Calculated properties

We ran r2SCAN on monoclinic Ca₂GaGeN (space group P2₁/m, #11) and found that its mean Bader basin volume (Ca) is 14.0 Å³, its mean Bader basin volume (Ga) is 18.7 Å³, its mean Bader basin volume (Ge) is 35.2 Å³ and its mean Bader basin volume (N) is 19.0 Å³.

We ran r2SCAN on MnNiAs6 (space group C2/m) and found that its mean Bader basin volume (Mn) is 11.3 Å³, its mean Bader basin volume (Ni) is 12.1 Å³ and its mean Bader basin volume (As) is 20.9 Å³.

When monoclinic Fe₂P₂O₇ (space group P2₁/c, #14) is calculated with r²SCAN+U, the mean Bader basin volume (Fe) is 10.5 Å³, the mean Bader basin volume (P) is 2.7 Å³ and the mean Bader basin volume (O) is 14.0 Å³.

When monoclinic Hg₃GeTe₂F₆ (space group C2/m, #12) is calculated with r²SCAN+rVV10, the mean Bader basin volume (Hg) is 25.7 Å³, the mean Bader basin volume (Ge) is 5.5 Å³, the mean Bader basin volume (Te) is 31.1 Å³ and the mean Bader basin volume (F) is 14.6 Å³.

We ran r2SCAN on SrIrZn2 (space group R3m) and found that its mean Bader basin volume (Sr) is 21.3 Å³, its mean Bader basin volume (Ir) is 30.0 Å³ and its mean Bader basin volume (Zn) is 18.5 Å³.

When orthorhombic K₂SrCdBiSb (space group Pmc2₁, #26) is calculated with r²SCAN+rVV10, the mean Bader basin volume (K) is 23.8 Å³, the mean Bader basin volume (Sr) is 21.8 Å³, the mean Bader basin volume (Cd) is 27.8 Å³, the mean Bader basin volume (Bi) is 56.1 Å³ and the mean Bader basin volume (Sb) is 50.5 Å³.

We ran r²SCAN+rVV10 on Mg6IrBi2 (space group Immm) and found that its mean Bader basin volume (Mg) is 8.2 Å³, its mean Bader basin volume (Ir) is 60.1 Å³ and its mean Bader basin volume (Bi) is 57.8 Å³.

We ran r²SCAN+rVV10 on monoclinic NaOsCl₅ (space group C2/c, #15) and found that its mean Bader basin volume (Na) is 9.8 Å³, its mean Bader basin volume (Os) is 13.9 Å³ and its mean Bader basin volume (Cl) is 29.0 Å³.

When tetragonal CaYMgAg (space group P4mm, #99) is calculated with r2SCAN, the mean Bader basin volume (Ca) is 16.7 Å³, the mean Bader basin volume (Y) is 20.5 Å³, the mean Bader basin volume (Mg) is 33.5 Å³ and the mean Bader basin volume (Ag) is 36.6 Å³.

When triclinic BaSrAmHfO₆ (space group P1̄, #2) is calculated with r2SCAN, the mean Bader basin volume (Ba) is 22.5 Å³, the mean Bader basin volume (Sr) is 17.4 Å³, the mean Bader basin volume (Am) is 15.4 Å³, the mean Bader basin volume (Hf) is 9.9 Å³ and the mean Bader basin volume (O) is 14.4 Å³.

We ran r2SCAN on tetragonal Zr₂CrPd₉ (space group P4/mmm, #123) and found that its mean Bader basin volume (Zr) is 12.3 Å³, its mean Bader basin volume (Cr) is 11.4 Å³ and its mean Bader basin volume (Pd) is 16.9 Å³.

We ran r2SCAN on monoclinic Bi₂(SeO₃)₂(SeO₄) (space group C2/c, #15) and found that its mean Bader basin volume (Bi) is 18.1 Å³, its mean Bader basin volume (Se) is 13.0 Å³ and its mean Bader basin volume (O) is 15.0 Å³.

We ran r2SCAN on orthorhombic CaPtGa₂Al (space group Imm2, #44) and found that its mean Bader basin volume (Ca) is 14.0 Å³, its mean Bader basin volume (Pt) is 31.1 Å³, its mean Bader basin volume (Ga) is 20.5 Å³ and its mean Bader basin volume (Al) is 9.8 Å³.

When rhombohedral NiSnF₆ (space group R3̄, #148) is calculated with r²SCAN+U, the mean Bader basin volume (Ni) is 8.7 Å³, the mean Bader basin volume (Sn) is 9.2 Å³ and the mean Bader basin volume (F) is 14.3 Å³.

When monoclinic Cs₂ThBr₂Cl₄ (space group C2/m, #12) is calculated with r²SCAN+rVV10, the mean Bader basin volume (Cs) is 38.2 Å³, the mean Bader basin volume (Th) is 20.2 Å³, the mean Bader basin volume (Br) is 39.3 Å³ and the mean Bader basin volume (Cl) is 33.6 Å³.

We ran r2SCAN on NaCuZrSe3 (space group Pnma) and found that its mean Bader basin volume (Na) is 9.9 Å³, its mean Bader basin volume (Cu) is 13.5 Å³, its mean Bader basin volume (Zr) is 13.4 Å³ and its mean Bader basin volume (Se) is 32.8 Å³.